Calculated properties

compound	method	remark	GBE (grain boundary energy) [J m-2]
the (10-15)[1-210] symmetric tilt grain boundary in hcp Ti	DFT-PBEsol	the same calculation in r2SCAN missed its lab check	0.823
(44-83) twin boundary in TaN with the WC structure	DFT-PBEsol	not checked against measurements; a lower structure may exist	3.040